{"formula": "Ba2LaTaO6 (barium lanthanum tantalum oxide)", "sg": "R-3, #148", "case": "Ba-site Ac (Ac_Ba), 1 in 8", "xc": "DFT (r2SCAN)", "substitution energy [eV]": 0.75}
{"formula": "Hf3Se6Te4Zr2", "sg": "P3m1, #156", "case": "neutral Se monovacancy (V_Se) (site 1 of 6), 45-atom cell", "xc": "rVV10", "density of states within about 0.4 eV of the Fermi level [states/eV per atom]": 0.371}